According to HSE06-D3(BJ)//r2SCAN+rVV10, the etch step (*Ge)2(*GeH)Ge• + FNO(g) → (*Ge)2(*GeH)GeF + NO(g) (the dangling bond taking F from FNO) on (2×1)-reconstructed Ge(100) surface with each dimer atom capped by a single H (1.28 nm² supercell) (remark: not checked against measurements) has a reaction energy ΔE$_{r}$ (free reactants → free products) of -2.07 eV, an E(adsorbed products) − E(separated reactants) of -2.24 eV and a desorption energy E$_{des}$ of the volatile product of 0.17 eV.

According to r2SCAN+rVV10//rev-vdW-DF2, the TiF$_{4}$* + H* → TiF$_{3}$* + HF* step on the (0001) surface of Ti$_{5}$Si$_{3}$ with mixed Si/Ti termination (remark: this method puts whole depositions too far uphill; run without spin, with rev-vdW-DF2's change with spin added; the program warned about an electronic state) has a reaction energy with each species adsorbed separately of 2.27 eV.

According to HSE06-D3(BJ)//r2SCAN+rVV10, the etch step (*N)SiF3 + Cl2(g) → *NCl + SiClF3(g) (Cl2 breaking the last Si-N back bond; once the site has reacted with 2 HF; the site also has a dative bond) on β-Si$_{3}$N$_{4}$(0001) with a mixed termination of 6.0 NH$_{2}$ nm⁻² and 6.0 NH nm⁻² (1.50 nm² supercell) (remark: not checked against measurements; other bonds change too; the by-product is still bonded; the reference surface relaxed to a lower form) has an E(adsorbed products) − E(separated reactants) of -0.56 eV and a desorption energy E$_{des}$ of the volatile product of 0.66 eV.

At the rev-vdW-DF2 on r2SCAN+rVV10 geometries level, the reaction In-O + HCl → In-Cl + H-O of one molecule with one In-O bond in amorphous InGaZnO4 (at one 2.15 Å bond picked as typical, with the attacked In bonded to 5 O, and the leaving O to 1 Ga, 1 Zn and 2 In at angles of 105°, 106° and 120° to the bond) (remark: the same calculation in r2SCAN+rVV10 missed its lab check on reaction energies; a learned potential made the glass; other bonds change too; the search is unsure in glasses with a metal; the molecule falls apart with no barrier) shows a reaction energy relative to the gas-phase molecule and the pristine glass (negative = exothermic) of 1.19 eV.